Calculated properties

## HfCu2Al (space group P63/mmc), neutral Al-on-Hf antisite, 32-atom cell, from the pure elements
DFT-r2SCAN results
formation energy: 1.39 eV

## VRh (space group P4/mmm), Ni at the Rh position, substituted fraction x = 1/16
BEEF-vdW results
density of states within about 0.4 eV of the Fermi level: 1.105 states/eV per atom